DFT results

formula & symmetry & method & remark & heat of formation [eV/atom] \\
\hline
C₁₂H₁₂F₁₂ & P1̄ & SCAN & doubtful: it includes the strain energy of another functional's geometry & -0.91 \\
SnAu₃Cu₂ & Cmmm & HSE06 & - & -0.05 \\
InRh₂Nb₂Sb & I4̄2d & r2SCAN & - & -0.54 \\
Ir₂ZrSi₃ & I4/mmm & LDA & doubtful: it includes the strain energy of another functional's geometry & -0.83 \\
MoNb₂TaS₈ & P6̄m2 & MS-B86bl & doubtful: it includes the strain energy of another functional's geometry & -0.89 \\
TiMo₂HfO₈ & P2/m & r2SCAN & - & -2.79 \\
Rh₃Te₄ & R3̄m & OFR2 & doubtful: it includes the strain energy of another functional's geometry & -0.26 \\
IrBa₃O₆ & C2/m & MACE-MPA-0 (machine-learned potential) & - & -2.11 \\
Sc2AlSi2 & Immm & GAM & - & -0.65 \\
Al₃BNAs₃ & Cm & PBEsol & - & -0.25 \\
PdZr₃Si₃ & C2/m & r2SCAN & - & -0.98 \\
B2 plutonium selenide & - & r2SCAN & - & -1.86 \\
Cd₂OSe & I4̄2d & PBEsol & - & -0.78 \\
MoZrHfSe₆ & P312 & rev-vdW-DF2 & - & -0.99 \\
InSc₂YN₄ & Cm & PBEsol & - & -1.43 \\
W₂TaGe & Ama2 & SCAN & doubtful: it includes the strain energy of another functional's geometry & -0.04 \\
Fe₄W & I4/m & RPA@r2SCAN & doubtful & 0.24 \\
Pd₄FeTa & Cmmm & MACE-MPA-0 (machine-learned potential) & - & -0.31 \\
Cd₂PtY₃ & P3̄m1 & rev-vdW-DF2 & doubtful: it includes the strain energy of another functional's geometry & -0.65 \\
V2Al & I4/mmm & RPA@r2SCAN & doubtful: it includes the strain energy of another functional's geometry & -0.19 \\
Ag₃Ir₂Sc₃ & P6̄2m & optB86b-vdW & - & -0.56 \\
Ni₃PtCo₂ & R3̄m & r2SCAN & - & -0.06 \\
MgBAsO5 & P3121 & SCAN+rVV10 & doubtful: it includes the strain energy of another functional's geometry & -2.19 \\
Zn₄PbS₃Se₂ & Imm2 & PBEsol & - & -0.62 \\